[DFT (PBEsol)] amorphous SiO₂ with 4.1 OH/nm², band of the bend of OH bonded to Hf (mixed with the torsion of OH bonded to Si; one mode per cell) at the reacting site before the step O-H* + O-Hf(OH)3* → (O)2Hf(OH)2* + H2O (earlier: HfCl4 binds at O-H and loses Cl as HCl, then H2O replaces the grafted group's Cl with OH, releasing HCl (three times)), 1.5 nm² cell (remark: such values missed their lab check in r2SCAN+rVV10; one small patch, and a learned potential made the glass; less sure, as it couples to atoms that were held): harmonic wavenumber = 648 cm-1